First-principles data

SOGGA run on monoclinic Cs₂KNa₃I₆ in Cm (remark: doubtful: it includes the strain energy of another functional's geometry) finished: E_mix (ref. CsK₂I₃ and CsNa₂I₃, both P3̄m1) = 5.450 meV atom⁻¹